Computed values

- Ca4MgAg5 (P4/mmm), strontium dopant on a calcium site (8-fold site), 1 in 16: r²SCAN+SOC (remark: doubtful: it includes the strain energy of another functional's geometry) substitution energy 0.20 eV
- Ca5Pb3 (P63/mcm), Ag substituting for Pb, 1 in 12: r²SCAN+SOC (remark: doubtful: it includes the strain energy of another functional's geometry) substitution energy 1.23 eV
- La2CoPdC (P4/mmm), zinc dopant on a palladium site, 1 in 6: PBEsol substitution energy 0.80 eV
- HfNi4Al3 (R-3m), gallium dopant on an aluminum site (8-fold site), 1 in 12: HSE06 (remark: doubtful: it includes the strain energy of another functional's geometry) substitution energy 0.58 eV
- Mn3Co8Si5 (Pm-3m), Fe substituting for Mn, 1 in 6: r²SCAN substitution energy 0.25 eV
- Hf5In (P-62m), Zr substituting for Hf (next to 10 Hf and 2 In), 1 in 30: PET-MAD-S 1.6 (machine-learned potential) substitution energy -0.03 eV
- HfZr4NbN6 (P3m1), selenium dopant on a nitrogen site (site 6 of 6), 1 in 18: PBEsol substitution energy 3.56 eV
- InCrO2 (R-3m), thallium dopant on an indium site, 1 in 7: r²SCAN (remark: doubtful: it includes the strain energy of another functional's geometry) substitution energy 1.18 eV